{"formula": "tetragonal Sc2HfZr3Zn6", "sg": "I4mm", "case": "(001) biaxial strain, ε∥ = +2%, ε⊥ = 0", "xc": "PET-OMat-S (machine-learned potential)", "E_strain [meV/atom]": 8.652, "average in-plane stress (σxx + σyy)/2 (tensile > 0) [GPa]": 3.581}
{"formula": "n-butane (C4H10)", "case": "-2.4% biaxial strain parallel to (001)", "xc": "rVV10", "E_strain [meV/atom]": 1.142, "average in-plane stress (σxx + σyy)/2 (tensile > 0) [GPa]": -0.730}
{"formula": "D03 triiron aluminide", "case": "ε = -3.6% along [111], all other strain components zero", "xc": "MEAM (force field)", "E_strain [meV/atom]": 15.57, "uniaxial stress σ (positive in tension) [GPa]": -12.17}
{"formula": "monoclinic Zn2Si2PSb2As", "sg": "C2", "case": "+4.5% biaxial strain parallel to (001)", "xc": "r2SCAN", "E_strain [meV/atom]": 36.18, "average in-plane stress (σxx + σyy)/2 (tensile > 0) [GPa]": 5.183}
{"formula": "PdIn2Br4Cl2", "sg": "I4/mmm", "case": "-1% uniaxial strain along [001]", "xc": "r²SCAN-L", "E_strain [meV/atom]": 0.306, "uniaxial stress σ (positive in tension) [GPa]": -0.184}
{"formula": "trigonal Ti3TaAl2N2", "sg": "P-3m1", "case": "ε = -1.5% along [11-20], all other strain components zero", "xc": "PET-MAD-S 1.6 (machine-learned potential)", "E_strain [meV/atom]": 2.719, "uniaxial stress σ (positive in tension) [GPa]": -4.318}
{"formula": "tetragonal ScMn2Al5", "sg": "I4/mmm", "case": "(001) biaxial strain, ε∥ = +1.6%, ε⊥ = 0", "xc": "PET-OMat-S (machine-learned potential)", "E_strain [meV/atom]": 5.907, "average in-plane stress (σxx + σyy)/2 (tensile > 0) [GPa]": 3.723}
{"formula": "tetragonal AgZnNbO4", "sg": "I-4", "case": "(001) biaxial strain, ε∥ = +1.5%, ε⊥ = 0", "xc": "SG4", "E_strain [meV/atom]": 1.833, "average in-plane stress (σxx + σyy)/2 (tensile > 0) [GPa]": 1.508}